{"formula": "Au8CrZr", "sg": "P4/m, no. 83", "xc": "DFT-PBEsol", "calculated band gap [eV]": 0.00}